Calculated properties

r2SCAN+rVV10 shifted to the HSE06 gap gives triclinic C24H24O18Yb2 [P-1, #2] a n∞ of 1.64, an ε∞ of 2.68, a real part of the complex refractive index at 589 nm of 1.66, a double refraction at long wavelengths of 0.197, a birefringence Δn at 589 nm of 0.212 and an Abbe number of 45.